| compound | symmetry | method | remark | hole eff. mass (directional harmonic avg.) [mₑ] |
|---|---|---|---|---|
| YCl3 | P63/m, No. 176 | GGA-PBEsol | doubtful | 1.137 |